MACE-MPA-0 (machine-learned potential) run on monoclinic YCo3NiSn6 [Cm] finished: enthalpy of formation = -0.26 eV/atom
DFT-LDA run on β-Cr2N, (10-10)-oriented surface, 4.1 Å thin film finished: average DOS within approximately ±0.2 eV of the Fermi level = 1.293 states/eV per atom
HSE06 hybrid DFT run on ZrNiAl-type GdPdAl, (10-10)-oriented surface, 12.4 Å thin film finished: average DOS within approximately ±0.2 eV of the Fermi level = 0.552 states/eV per atom, DOS spin polarization near EF = 16.59 %, max. atomic spin moment ms = 7.194 μ_B
r2SCAN+SOC run on AuIn2 [Fm-3m], Hg substituting for In, 1 in 16 finished: average DOS within approximately ±0.4 eV of the Fermi level = 0.316 states/eV per atom
rev-vdW-DF2 run on monoclinic MgZn5S2Se4 [Cm], neutral Zn vacancy (VZn) (site 3 of 5), calculated in a cell of 24 atoms (remark: doubtful: the moment doesn't fit the electron count, so bands are partly filled on this k-mesh) finished: calculated widest band gap in the vicinity of the Fermi level = 1.724 eV, calculated E_gap (HOMO-LUMO) = 0.000 eV
r2SCAN meta-GGA run on triclinic MnHgC4N4Se4 [P1], P-on-Se substitution (PSe), site fraction 1/8 (remark: doubtful: the run may have ended in a false, metastable or unconverged electronic or spin state) finished: total magnetization of the cell = 11 μ_B
HSE06 hybrid DFT run on kesterite Cu2ZnGeS4 [I-4], Pd-on-Cu substitution (PdCu) (site 1 of 2), site fraction 1/8 finished: calculated E_gap (HOMO-LUMO) = 0.000 eV
PET-OMAD-S (machine-learned potential) run on tetragonal YHfIr2 [P4/mmm] finished: enthalpy of formation = -0.86 eV/atom
r2SCAN meta-GGA run on tetragonal Be12Mo [I4/mmm], neutral Be vacancy (VBe) (14-fold site), Mo-rich limit, 52-atom supercell finished: formation enthalpy = 1.36 eV
PET-OMat-S (machine-learned potential) run on tetragonal Sc4VRu5 [P4/mmm], neutral Sc antisite on the Ru site (Sc_Ru) (site 2 of 3), 40-atom cell, chemical potentials of the pure elements finished: formation enthalpy = 1.23 eV
rev-vdW-DF2 run on orthorhombic ordered Ge0.1875Si0.8125 [Pmm2], neutral Si vacancy (VSi) (site 9 of 9), Ge-rich limit, 32-atom supercell (remark: doubtful: it includes the strain energy of another functional's geometry) finished: formation enthalpy = 2.70 eV
HSE06 hybrid DFT run on tetragonal ordered W0.75Mo0.25 [P4/mmm], neutral O interstitial defect (O_i), 32-atom cell, chemical potentials of the pure elements (remark: doubtful: it includes the strain energy of another functional's geometry) finished: formation enthalpy = 0.79 eV
SevenNet-l3i5 (machine-learned potential) run on orthorhombic CdPtRh2O6 [Cmmm], neutral Rh vacancy (VRh), 30-atom cell, chemical potentials of the pure elements finished: formation enthalpy = 3.63 eV
HSE06 hybrid DFT run on orthorhombic Ti3Mo2Pt [Cmmm], (010)-oriented surface, 19.9 Å thin film finished: average DOS within approximately ±0.2 eV of the Fermi level = 0.696 states/eV per atom
MACE-MPA-0 (machine-learned potential) run on trigonal MgZn2O3 [P-3m1] finished: mean atomic volume = 10.0 A^3/atom
HSE06 hybrid DFT run on La2Rh5B4 [Fmmm] finished: average DOS within approximately ±0.4 eV of the Fermi level = 0.252 states/eV per atom